Simulation summary

[DFT-r2SCAN] amorphous In-Ga oxide (In:Ga = 1:1), O atom (neighbours Ga at 1.83 Å (which has 4 O), Ga at 2.01 Å (6 O), In at 2.11 Å (5 O)), defect-free, quenched sample 5 (remark: not checked against measurements; a learned potential made the glass): initial-state chemical shift of the O 1s binding energy from its mean in the defect-free film = -0.26 eV
[DFT-r2SCAN] amorphous In-Ga oxide (In:Ga = 2:1), O atom (bonded to 3 In; 3.89 Å from the defect) at interstitial H (charge -1; as H on metal; nearest metals In at 1.8 Å, In at 2.0 Å, In at 2.1 Å, Ga at 3.2 Å and In at 3.5 Å) (remark: not checked against measurements; a learned potential made the glass; usually not the lowest form at this charge; without the cell's charged background, about 0.2 eV higher per unit of positive charge; with the core hole its sign may differ): initial-state chemical shift of the O 1s binding energy from its mean in the defect-free film = 0.06 eV, initial-state ΔBE(O 1s) vs. the same atom without the defect = 0.04 eV
[DFT-r2SCAN] amorphous In-Ga-Zn oxide (In:Ga:Zn = 1:3:2), O atom (bonded to 1 In and 3 Zn; 2.81 Å from the defect) at an O vacancy with one H 2.6 Å away (charge -1; as H on metal; the missing O was bonded to 1 Ga and 3 Zn; the metals nearest to the vacant site are Ga at 1.5 Å, Zn at 1.7 Å, Zn at 1.8 Å, Zn at 3.0 Å and Ga at 3.3 Å) (remark: not checked against measurements; a learned potential made the glass; metals trap two of the electrons, and in HSE06 such forms are almost never as stable as charge +1; without the cell's charged background, about 0.2 eV higher per unit of positive charge; with the core hole its sign may differ): initial-state chemical shift of the O 1s binding energy from its mean in the defect-free film = -0.20 eV, initial-state ΔBE(O 1s) vs. the same atom without the defect = -0.07 eV
[DFT-r2SCAN] non-crystalline In-Zn oxide of metal composition In:Zn = 2:1, O atom (neighbours Zn at 1.95 Å (which has 4 O), Zn at 1.99 Å (4 O), In at 2.14 Å (5 O), In at 2.52 Å (6 O); 3.9 Å from the defect) at an O vacancy (charge +2; the missing O was bonded to 4 In; nearest metals In at 2.3 Å, In at 2.4 Å, In at 2.5 Å, In at 2.8 Å and Zn at 3.4 Å) (remark: not checked against measurements; a learned potential made the glass; without the cell's charged background, about 0.2 eV higher per unit of positive charge; with the core hole its sign may differ): initial-state chemical shift of the O 1s binding energy from its mean in the defect-free film = 0.21 eV, initial-state ΔBE(O 1s) vs. the same atom without the defect = 0.57 eV